Calculated properties

Formula, Space group, Case, Method, Remark, Electron affinity (EA) [eV]
SrCaSn, No. 216, "(110) facet, 8.2 Å slab", SCAN, -, 3.10
BaScAuTe3, No. 63, "(110) facet, 4.2 Å slab", DFT-r2SCAN, "doubtful: the cells may differ in a second way, such as a distortion that only some of them made, so their differences needn't come from the stated change", 3.85